Simulation summary

Crystal, Space group, Case, Theory, Remark, Result
single gas-phase pair of neutral C and Hf atoms, -, "lowest electronic state found, interaction energy divided by the bare nuclear Coulomb repulsion", scalar-relativistic r2SCAN, not checked against measurements, screening function (0.2 Å apart) 0.223; screening function (0.25 Å apart) 0.169; screening function (0.3 Å apart) 0.132; screening function (0.35 Å apart) 0.104; screening function (0.4 Å apart) 0.0821; screening function (0.45 Å apart) 0.0654
gaseous Si(O)MeCl, -, name: chloro(methyl)oxosilicon, B2GP-PLYP-D3(BJ)//ωB97X-D3(BJ), not checked against measurements, vertical ionization energy 10.72 eV; adiabatic ionization energy 10.16 eV; adiabatic electron affinity 1.01 eV; anion vertical detachment energy 2.13 eV
N-N bond scission in adsorbed N2 to give 2 N* on Ir(211) precovered by 11.0 F nm⁻², -, A = 1.09 nm², harmonic transition-state theory on RPBE//rev-vdW-DF2, "the barrier may be too high, as the path starts above the reactants' lowest state; the layer rearranges into a higher form than its reference, and a lower one may exist", "log10 of the reaction probability per collision from the gas (300 °C, if the layer doesn't block it) -32.6"
the gas-phase reaction TaCl4(Me-amd) → TaCl3(Me-amd) + Cl, -, "Me-amd: N,N'-dimethylacetamidinato", a collision-limit estimate on ωB97M-V//PBE0-D3(BJ), not checked against measurements, log10 of an upper bound on the high-pressure rate constant in s⁻¹ (200 °C) -23.4; log10 of an upper bound on the high-pressure rate constant in s⁻¹ (300 °C) -16.3; log10 of an upper bound on the high-pressure rate constant in s⁻¹ (400 °C) -11.3
monoclinic HfO2, No. 14, "C-F pair (C(O)–F(O)), charge state +2, 3-fold coordinated O site, C1 symmetry", HSE06 at r2SCAN's lattice, -, bond length C-O (at the defect) 1.448 Å; mean distance from F to 3 Hf neighbours (for the defect's F) 2.205 Å
the reaction AlH(Cp)* → AlH* + (Cp)* on Al/Rh-terminated RhAl(110), -, -, harmonic transition-state theory on optB88-vdW//rev-vdW-DF2, the same calculation in rev-vdW-DF2 missed its lab check on barriers, "log10 of the forward rate constant in s⁻¹ (200 °C) 11.1; log10 of the forward rate constant in s⁻¹ (300 °C) 11.5; log10 of the forward rate constant in s⁻¹ (400 °C) 11.8; log10 of the backward rate constant in s⁻¹ (300 °C, per site at unit coverages) 10.3"
non-crystalline In-Zn oxide of metal composition In:Zn = 5:1, -, "In atom (bonded to 5 O; 3.15 Å from the defect) at an O vacancy holding one H (charge -1; as H on metal; the missing O was bonded to 3 In; nearest metals In at 1.9 Å, In at 2.0 Å, In at 2.4 Å, In at 2.7 Å and Zn at 4.0 Å)", r²SCAN, "not checked against measurements; a learned potential made the glass; the structure isn't a minimum in HSE06; it may ionize in a larger cell; metals trap two of the electrons, and in HSE06 such forms are almost never as stable as charge +1; without the cell's charged background, about 0.2 eV higher per unit of positive charge; with the core hole its sign may differ", initial-state In 1s binding-energy shift (relative to its element's mean in the defect-free film) -0.06 eV; initial-state In 1s binding-energy shift (relative to the same atom without the defect) 0.03 eV
"Si-O scission by HF with HOAc (aqueous, SiO2 modeled as the cluster Si(OH)F2-OSiH3)", -, "3 additional explicit water molecules, 1 M preassociated etchant, associative pathway", ωB97M-V/SMD//B3LYP-D4, this method missed its lab check, "Gibbs energy barrier at 25 °C (largest rise from the reactants or any minimum reached first) 37.4 kJ/mol; log10 of the Eyring rate per bond in s⁻¹ (25 °C, 1 mol/L of preassociated etchant) 6.2"